Computed values

We ran r2SCAN+SOC on ordered SnSi1.5Ge1.5C (space group #8) and found that its DOS within ~0.4 eV of E_F is 0.127 states/eV per atom.
When Ti5NbN6 (space group #12) is calculated with DFT (PBEsol), the DOS within ~0.4 eV of E_F is 0.410 states/eV per atom.